{"formula": "Nb2Hg2O7", "sg": "#227", "xc": "DFT (r2SCAN)", "calculated electronic band gap [eV]": 1.04, "lab value": "band gap = 1.8 eV (n-type electrode)"}